Simulation summary

According to r2SCAN, the (010) surface plane of monoclinic AgBaCa in P2<sub>1</sub>/c (terminated by Ca over Ba) has a direction-averaged surface stress (tensile positive) of 0.2 N/m.
At the HSE06 level, an O monovacancy next to substitutional Si on the In site in bixbyite In<sub>2</sub>O<sub>3</sub> (remark: shallow levels aren't counted) shows a q (only stable state) of 3 e.
According to r2SCAN, the Fe_Si + Si_Fe antisite pair in tetragonal Fe<sub>9</sub>LaSi<sub>4</sub> in I4/mcm (charge: 0) has an antisite pair formation energy (nearby sites) of 0.60 eV.
At the r²SCAN with HSE06 band edges level, interstitial Fe in tetragonal PbTiO3 in P4mm (in the growth that favours it most) (remark: further charges may be stable) shows a formation energy (E<sub>F</sub> = E<sub>g</sub>/2) of 1.25 eV.
According to r2SCAN, the (110) surface plane of tetragonal Ba<sub>5</sub>In<sub>4</sub>Sr<sub>4</sub> in I4/m (terminated by Ba over In) has a work function φ of 2.28 eV.
According to r²SCAN with HSE06 band edges, Al on Sn's site in chalcopyrite BeSnAs2 in I-42d has an E(0/−) - E<sub>VBM</sub> of 0.03 eV and an E<sub>CBM</sub> - E(0/−) of 1.31 eV.
At the r2SCAN level, the (001) surface of HfVGe in P4/nmm (ending in Hf over Ge) shows a direction-averaged surface stress (tensile positive) of -2.3 N/m.
According to r²SCAN+U+rVV10, the (010) surface plane of triclinic CoF<sub>12</sub>O<sub>4</sub>S<sub>2</sub>Sb<sub>2</sub> in P-1 (terminated by F over F and S) has an atom-projected moment m of the Co atoms closest to the surface of 2.65 μ_B.
At the r2SCAN level, the (0001) surface plane of rhombohedral BO<sub>3</sub>Rh in R-3c (terminated by half a plane of Rh over BO<sub>3</sub>, from the bulk band edges) shows an electron affinity (EA) of 4.24 eV.
At the r2SCAN level, the (010) surface plane of monoclinic KNdO<sub>8</sub>W<sub>2</sub> in C2/m (terminated by Nd over 2 O and W, from the bulk band edges) (remark: 4f levels left out) shows an electron affinity (EA) of 1.28 eV.
According to r2SCAN, the (110) surface plane of monoclinic BaPt<sub>2</sub>Sb<sub>2</sub> in C2/m (terminated by Pt over BaPtSb) has a work function φ of 3.72 eV.
According to r2SCAN, the (100) surface plane of cubic Ru<sub>3</sub>Sn<sub>7</sub> in Im-3m (terminated by 2 Sn over RuSn<sub>4</sub> and, on the other side, terminated by RuSn<sub>4</sub> over Ru<sub>4</sub>Sn<sub>4</sub>) has an averaged surface energy E<sub>surf</sub> of 1.27 J/m^2 and an average isotropic surface stress (positive = tensile) of -0.7 N/m.
According to r²SCAN+U, a random substitutional alloy of Ti<sub>3</sub>VO<sub>7</sub> in P1 has a mean magnitude of m<sub>s</sub>(Ti) inside atomic spheres of 0.21 μ_B and a mean magnitude of m<sub>s</sub>(V) inside atomic spheres of 1.63 μ_B.
According to DD-RSH-CAM, substitutional F on the S site in orthorhombic ordered CdSe<sub>0.75</sub>S<sub>0.25</sub> in Pmn2<sub>1</sub> has an E(+/0) - E<sub>VBM</sub> of 2.23 eV and an E<sub>CBM</sub> - E(+/0) of 0.02 eV.
According to HSE06, an Ag monovacancy in monoclinic AgCuGa<sub>2</sub>Se<sub>2</sub>Te<sub>2</sub> in C2 has an E(0/−) - E<sub>VBM</sub> of 0.04 eV and an E<sub>CBM</sub> - E(0/−) of 1.15 eV.
At the r2SCAN level, the (110) surface of ScZr3N in Pm-3m (ending in half a plane of ScZrN over 2 Zr) shows a direction-averaged surface stress (tensile positive) of 0.5 N/m.
At the r2SCAN level, the (110) surface plane of monoclinic O<sub>4</sub>PdS in C2/c (terminated by half a plane of Pd over 2 O) shows a perpendicular relaxation of the outermost palladium atoms away from the slab's central plane of -1.25 Å.
According to r²SCAN+rVV10 with HSE06 band edges, substitutional Cl on the Se site in monoclinic InSbSe in Pm (1b (0.08 0.5 0.81), allowed μ<sub>i</sub> giving the lowest defect E<sub>form</sub>) has a formation energy (E<sub>F</sub> = E<sub>g</sub>/2) of 0.84 eV.
According to r2SCAN, the (01-11) surface plane of trigonal Ba<sub>3</sub>O<sub>9</sub>TiZr<sub>2</sub> in P-3m1 (terminated by Ba<sub>3</sub>O<sub>3</sub> over Zr<sub>2</sub>TiO<sub>6</sub>, from the bulk band edges) has an electron affinity (EA) of 0.69 eV.
According to r2SCAN, the (110) surface of AgBiZrS4 in Imma (ending in half a plane of Ag over S) has an averaged surface energy E<sub>surf</sub> of 0.35 J/m^2 and an average isotropic surface stress (positive = tensile) of 0.0 N/m.
According to HSE06, a random alloy of AgIn0.233Sc0.767O2 in R-3m has a calculated SOC-corrected band gap of 3.10 eV, a smallest vertical energy gap at the Brillouin-zone points calculated of 4.37 eV and a calculated band-gap bowing of 0.41 eV.
According to r²SCAN with HSE06 band edges, a Mg monovacancy in tetragonal CuInMg<sub>2</sub>S<sub>4</sub> in I-42m (remark: further charges may be stable) has an E(−/2−) - E<sub>VBM</sub> of 1.51 eV and an E<sub>CBM</sub> - E(−/2−) of 0.89 eV.
According to r²SCAN with HSE06 band edges, interstitial Zn in Sr2ZnO3 in Pnma (in the growth that favours it most) (remark: further charges may be stable) has an E<sub>form</sub> at the VBM (q = +2) of -1.77 eV, an E<sub>form</sub> at the VBM (q = +1) of 1.54 eV and an E<sub>form</sub> at the VBM (q = 0) of 5.17 eV.
At the r²SCAN+U level, the (0001) surface of CaMn(CO3)2 in R-3 (ending in half a plane of Ca over CO3) shows an occupied surface-state level above the bulk VBM of 0.43 eV, a surface LUMO depth below the bulk conduction band minimum of 0.21 eV and a direction-averaged surface stress (tensile positive) of 0.2 N/m.
At the r2SCAN level, a random substitutional alloy of Co<sub>2</sub>Fe<sub>0.25</sub>Ti<sub>0.75</sub>Ga in Fm-3m shows a mean magnitude of m<sub>s</sub>(Co) inside atomic spheres of 0.95 μ_B, a mean magnitude of m<sub>s</sub>(Ti) inside atomic spheres of 0.34 μ_B and a mean magnitude of m<sub>s</sub>(Fe) inside atomic spheres of 2.98 μ_B.
At the r2SCAN level, tetragonal AgAs<sub>2</sub>Ga<sub>3</sub>Se<sub>2</sub> in P-4m2 shows a convex hull distance ΔE<sub>hull</sub> of 16 meV per atom, a cohesive energy per atom of 3.25 eV atom⁻¹ and a density of 5.44 g/cc.
According to r2SCAN, the (001) surface plane of tetragonal BaCo<sub>2</sub>GdO<sub>5</sub> in P4/mmm (terminated by BaO over Co) has a work function φ of 2.02 eV.
According to HSE06, the (010) surface plane of monoclinic MgTe<sub>3</sub>Zn<sub>2</sub> in Cc (terminated by MgZnTe<sub>2</sub> over MgZnTe<sub>2</sub>, from the bulk band edges) has an ionisation energy of 5.84 eV.
According to r²SCAN+rVV10, monoclinic MnSSe in C2/m has a monolayer electron affinity of 5.28 eV, a single-layer total magnetization of 3 μB per formula unit, an out-of-plane distance between a layer's outermost nuclei of 2.93 Å, a bulk interlayer spacing of 5.93 Å and a nearest atom-pair distance across the interlayer gap of 3.63 Å.
According to r²SCAN+rVV10 with HSE06 band edges, a Te-on-Ge antisite in rhombohedral GeSb<sub>2</sub>Te<sub>4</sub> in R3m (in the growth environment that most promotes this defect) (remark: further charges may be stable) has an E<sub>form</sub> at the VBM (q = +2) of 0.98 eV, an E<sub>form</sub> at the VBM (q = +1) of 1.19 eV and an E<sub>form</sub> at the VBM (q = 0) of 1.26 eV.
At the r²SCAN+rVV10 with HSE06 band edges level, alpha-GeSe in Pnma shows a depth of the n-type pinning level below E<sub>C</sub> of 0.45 eV.
According to r²SCAN with HSE06 band edges, V on Cu's site in CuPdSbS3 in P212121 (remark: further charges may be stable) has a zero-phonon line for hole capture in charge state +1 of 0.76 eV, a reorganization energy for hole capture by the q = +1 defect of 0.15 eV, an average phonon energy for hole capture in charge state +1 of 25 meV, a lower-bound Huang-Rhys factor for capture of a hole by the defect with charge +1 of 6.0, a classical nonradiative hole-trapping barrier (defect charge +1 before capture) of 0.61 eV and a photoluminescence peak energy for radiative recombination of a valence-band hole with the defect in charge state +1 of 0.61 eV.